First-principles data

Compound, Space group, System, Functional, Calculated minimum direct energy gap [eV], Polycrystalline shear modulus in the Voigt-Reuss-Hill approximation [GPa], Hill Young's modulus EH [GPa], ν_VRH, "Speed of sound (longitudinal, polycrystalline) [km/s]", Shear sound speed (polycrystalline) [km/s]
cadmium aluminum oxide, Imma, constrained to the CdFe2O4 lattice, HSE03, 2.990, 71.12, 179.1, 0.259, 6.829, 3.895